First-principles data

Compound & Case & Method & Remark & Result \\
\hline
OH-terminated amorphous HfO2 (6.7 OH nm⁻²) & reaction O-H* + Hf(NEtMe)4 → O-Hf(NEtMe)3* + HNEtMe (Hf(NEtMe)4 = tetrakis(ethylmethylamido)hafnium) at a full inhibitor layer of (dimethylamino)trimethylsilane (bound by SiMe3(NMe2) + H* → SiC3H9* + C2H7N; 2.5 per nm²), less one molecule per cell,, 1.19 nm² cell & rev-vdW-DF2//r2SCAN+rVV10 & not checked against measurements; crowded by its periodic images; one patch of a glass that a learned potential made; the top may be a constrained point on the way into the layer & activation barrier (from the adsorbed state) 0.90 eV \\
Si(100)-(2×1) with two H per dimer, one on each dimer atom & reaction Hf(NEtMe)4 → Hf(NEtMe)3* + NEtMe* (opening one of the surface's Si-Si bonds; Hf(NEtMe)4 = tetrakis(ethylmethylamido)hafnium), 1.18 nm² cell & ωB97M-V//r2SCAN+rVV10 & r2SCAN+rVV10 missed its lab check on barriers; crowded by its periodic images & activation barrier (from the adsorbed state) 1.25 eV; transition-state energy (relative to the separated reactants) 0.25 eV \\
non-crystalline Si3N4 with 4.3 surface NH2 and 4.3 surface NH per square nanometer & reaction [C5H7O2]* + Mo(NtBu)2(NMe2)2 → NMe2* + [C5H7O2]Mo(NtBu)2(NMe2) (Mo(NtBu)2(NMe2)2 = bis(tert-butylimido)bis(dimethylamido)molybdenum) at a full inhibitor layer of acetylacetone (enol) (bound by Hacac + NH2* → C5H7O2* + NH3; 3.4 per nm²), less one molecule per cell,, 1.16 nm² cell & ωB97M-V//r2SCAN+rVV10 & not checked against measurements; crowded by its periodic images; from a constrained structure, not a true saddle; its edge-sharing tetrahedra may be unusually reactive; one patch of a glass that a learned potential made; the slab has a lower form & activation barrier (from the adsorbed state) 4.47 eV \\
OH-terminated α-cristobalite SiO2(101), 4.9 single SiOH/nm² & reaction O-HfBr3* + H2O → O-HfBr2(OH)* + HBr (co-reactant's ligand exchange; following O-H* + HfBr4 → O-HfBr3* + HBr; the grafted Hf is bonded to one O and one OH of the surface), 1.63 nm² cell & HSE06-D3(BJ)//r2SCAN+rVV10 & r2SCAN+rVV10 missed its lab check on barriers & activation barrier (from the adsorbed state) 1.08 eV; transition-state energy (relative to the separated reactants) 0.14 eV; reverse barrier (from the adsorbed products) 0.02 eV; overall barrier (largest rise from any state to a later one, desorption included) 1.27 eV \\
Cu2O(100) with 5.6 bridging OH/nm² (model of native copper oxide) & reaction Hf(NEtMe)4 → Hf(NEtMe)3* + NEtMe* (with further changes of bonds; Hf(NEtMe)4 = tetrakis(ethylmethylamido)hafnium), 1.43 nm² cell & r2SCAN+rVV10 & this method missed its lab check on barriers; a higher saddle may lie on the way; an unconfirmed saddle & activation barrier (from the adsorbed state) 0.46 eV; transition-state energy (relative to the separated reactants) -1.04 eV \\
otherwise clean Ge(111)-2×2 with adatoms & reaction H* + H* → H2(g) (recombinative desorption) at an adatom and the nearest rest atom (Ge-H and Ge-H), 1.66 nm² cell & r2SCAN+rVV10 & this method missed its lab check on barriers; other bonds change too & activation barrier 1.41 eV; reverse barrier (from the adsorbed products) 0.87 eV \\
6-coordinate surface site on α-AlF3(01-12) & ligand transfer F* + TiCl4 → Cl* + TiFCl3, which hands Cl to a top Al atom (originally bonded to 6 F), 1.92 nm² cell & ωB97M-V//r2SCAN+rVV10 & r2SCAN+rVV10 missed its lab check on barriers; a higher saddle may lie on the way; a lower path may exist & activation barrier (from the adsorbed state) 1.36 eV; transition-state energy (relative to the separated reactants) -0.19 eV; reverse barrier (from the adsorbed products) 0.85 eV; overall barrier (largest rise from any state to a later one, desorption included) 1.62 eV \\
clean Cu(111) & reaction IMe → C5H7N2* + H* (by C-H scission; IMe = 1,3-dimethylimidazol-2-ylidene), 0.88 nm² cell & rev-vdW-DF2//r2SCAN+rVV10 & r2SCAN+rVV10 missed its lab check on barriers & activation barrier (from the adsorbed state) 1.17 eV; transition-state energy (relative to the separated reactants) -0.31 eV \\
bare Si(001)-2×1 capped with three atomic layers of Ge & reaction Ge2H6(g) → GeH3* + GeH3* (dissociative adsorption; the two halves go to facing atoms of two dimer rows) at whichever two nearby dimer atoms give the lowest path (bare Ge and bare Ge), 2.36 nm² cell & RPBE//r2SCAN+rVV10 & r2SCAN+rVV10 missed its lab check on barriers & activation barrier (from the adsorbed state) 0.93 eV; transition-state energy (relative to the separated reactants) 1.07 eV; reverse barrier 1.52 eV; overall barrier (largest rise from any state to a later one) 1.07 eV \\
step-and-terrace 4H-SiC(000-1) surface, H-covered, with a step height of one bilayer & reaction SiH2Cl2(g) + H* → SiH2Cl* + HCl(g) (exchange with a surface group; the two bonds swap partners) at a surface Si atom at a step's edge, 2.62 nm² cell & r2SCAN+rVV10 & not checked against measurements; a higher saddle may lie on the way & activation barrier (from the adsorbed state) 2.45 eV; transition-state energy (relative to the separated reactants) 2.09 eV; reverse barrier (from the adsorbed products) 1.39 eV; overall barrier (largest rise from any state to a later one, desorption included) 2.45 eV \\
OH-terminated amorphous Al2O3 (7.2 OH nm⁻²) & reaction [C6H5N]H* + Ru(EtCp)2 → [C6H5N]Ru(EtCp)* + EtCpH (Ru(EtCp)2 = bis(ethylcyclopentadienyl)ruthenium) at a full inhibitor layer of aniline (bound by aniline + OH* → C6H6N* + H2O; 4.5 per nm²), less one molecule per cell,, 1.11 nm² cell & optB88-vdW//r2SCAN+rVV10 & not checked against measurements; a higher saddle may lie on the way; crowded by its periodic images; one patch of a glass that a learned potential made; the slab has a lower form & activation barrier (from the adsorbed state) 3.81 eV \\
clean Co(0001) & reaction MoO2Br2 → MoOBr2* + O*, 0.84 nm² cell & RPBE//r2SCAN+rVV10 & r2SCAN+rVV10 missed its lab check on barriers; from a constrained structure, not a true saddle; the adsorbed molecule has a nearly broken bond & activation barrier (from the adsorbed state) 0.73 eV \\
non-crystalline AlOF & ligand transfer F* + AlCl(CH3)2 → Cl* + AlF(CH3)2, which hands Cl to a top Al atom (originally bonded to 4 F and 2 O), 1.39 nm² cell & RPBE//r2SCAN+rVV10 & r2SCAN+rVV10 missed its lab check on barriers; a higher saddle may lie on the way; a lower path may exist; one site of one small amorphous model; the barrier may be largely the molecule's release from another site; the starting site has a lower form & activation barrier (from the adsorbed state) 1.99 eV; transition-state energy (relative to the separated reactants) 1.58 eV; reverse barrier (from the adsorbed products) 1.88 eV; overall barrier (largest rise from any state to a later one, desorption included) 1.99 eV \\
amorphous SiC:H with a hydrogen content of 42 at.% (simulation cell Si40C44H60) & reaction Si-Si + HCl → Si-Cl + H-Si of one molecule with one Si-Si bond, at the bond with the lowest transition state found & rev-vdW-DF2 on r2SCAN+rVV10 geometries & barely checked against measurements; the glass is a bond-switching model; probably about 0.2 eV too low, to judge by coupled cluster on molecules & activation barrier (from the molecule's lowest state beside the bond) 0.56 eV \\
hydrogen-covered Si0.75Ge0.25 (001) surface with 2×1 periodicity, apart from the reaction site, with in-plane lattice constrained to silicon (ε = −1.0%) & reaction Cl* + H* → HCl(g) (recombinative desorption) at the two atoms of one dimer (Ge-Cl and Ge-H), 2.36 nm² cell & ωB97M-V//r2SCAN+rVV10 & r2SCAN+rVV10 missed its lab check on barriers; one random arrangement of the alloy & activation barrier 2.03 eV; reverse barrier (from the adsorbed products) 0.10 eV; overall barrier (largest rise from any state to a later one, desorption included) 2.26 eV \\
2×1-reconstructed Si(001), otherwise H-terminated & reaction Ge2H6(g) → GeH3* + GeH3* (dissociative adsorption; GeH3 goes to the Ga atom and GeH3 to the Si atom) at the two atoms of one dimer (bare Si and bare Ga), 2.36 nm² cell & HSE06-D3(BJ)//r2SCAN+rVV10 with a ωB97M-V cluster correction & r2SCAN+rVV10 missed its lab check on barriers & activation barrier (from the adsorbed state) 0.86 eV; transition-state energy (relative to the separated reactants) 0.22 eV; reverse barrier 1.32 eV; overall barrier (largest rise from any state to a later one) 0.86 eV \\